Simulation summary

Compound  Case  Functional  Remark  Result
(In, La) co-doped layered hexagonal AlN with 16.7% In and 16.7% La on the cation sites, layers held flat  unstressed, disorder represented by a single Al32In8La8N48 quasirandom cell  HSE06 on r2SCAN+rVV10 geometries  this method missed its lab check  computed bandgap energy (counting any defect levels) 2.5 eV
monoclinic P21/c phase of ZrO2 with 3.12% of the O atoms removed for charge compensation and 12.5% of the cations replaced by Al, layer by layer, in adjacent cation planes normal to the b axis of the ferroelectric phase  no external stress, supercell composition Zr28Al4O62  HSE06 on r2SCAN+rVV10 geometries  not checked against measurements; the monoclinic phase is strongly distorted  computed bandgap energy (counting any defect levels) 5.4 eV
GaSe multilayer of 4 layers stacked AbbA-CaaC-AccA-CbbC  stacking sequence read from the bottom up, capital letters denote anions  HSE06 on r2SCAN+rVV10 geometries  not checked against measurements  computed bandgap energy 2.1 eV
antipolar orthorhombic (Pbca) ZrO2 with In on 6.25% of the cation sites and compensating vacancies on 1.56% of the O sites  clamped to the polar phase's (001) plane at -2% biaxial strain, in its own lowest orientation, one quasi-random Zr30In2O63 cell  HSE06 on r2SCAN+rVV10 geometries  not checked against measurements  computed bandgap energy (counting any defect levels) 5.0 eV
tetragonal (P42/nmc) HfO2 with Ca on 6.25% of the cation sites and W on 6.25% of the cation sites  stress-free, one quasi-random Hf28Ca2W2O64 cell  HSE06 on r2SCAN+rVV10 geometries  not checked against measurements; the tetragonal cell is distorted, and is tetragonal only on average  computed bandgap energy (counting any defect levels) 4.3 eV
rock salt Al0.75Sc0.25N with P on 4.17% of the anion sites  stress-free, one quasi-random Al36Sc12P2N46 cell  HSE06 on r2SCAN+rVV10 geometries  this method missed its lab check  computed bandgap energy (counting any defect levels) 2.1 eV
Y,P-codoped polar orthorhombic Hf0.5Zr0.5O2 (Pca2₁) with 6.25% Y and 6.25% P on the cation sites  unstressed, disorder represented by a single Hf14Zr14Y2P2O64 quasirandom cell  HSE06 on r2SCAN+rVV10 geometries  not checked against measurements  computed bandgap energy (counting any defect levels) 5.5 eV
(Zn, Ti) co-doped layered hexagonal GaN with 16.7% Zn and 16.7% Ti on the cation sites, layers held flat  in-plane cell vectors of the wurtzite phase's (0001) plane scaled by -2% biaxial strain, one special quasi-random Ga32Zn8Ti8N48 cell  HSE06 on r2SCAN+rVV10 geometries  this method missed its lab check  computed bandgap energy (counting any defect levels) 2.4 eV
polar orthorhombic HfO2 (space group 29) with cation-site La at 6.25% and compensating O vacancies on 1.56% of the O sublattice  (001) film biaxially strained by +1%, one Hf30La2O63 SQS, P reversal in 32 f.u., lowest path found, path unconstrained  HSE06 on r2SCAN+rVV10 geometries  -  computed bandgap energy (at the transition state) 5.5 eV
oxygen-deficient antipolar Pbca HfO2 with cation fractions of 3.12% Al and 3.12% Y compensated by vacancies at 1.56% of the oxygen positions  unstressed, disorder represented by a single Hf30AlYO63 quasirandom cell  r2SCAN+rVV10  not checked against measurements  computed bandgap energy (counting any defect levels) 4.6 eV
t-phase HfO2 (P42/nmc) with 12.5% Gd (cation-site basis) and 3.12% compensating O vacancies (O-site basis)  in-plane cell vectors of the polar phase's (111) plane scaled by 0% biaxial strain, own orientation of lowest energy, one special quasi-random Hf28Gd4O62 cell  HSE06 on r2SCAN+rVV10 geometries  not checked against measurements; the tetragonal cell is distorted, and is tetragonal only on average; 4f levels left out  computed bandgap energy (counting any defect levels) 6.0 eV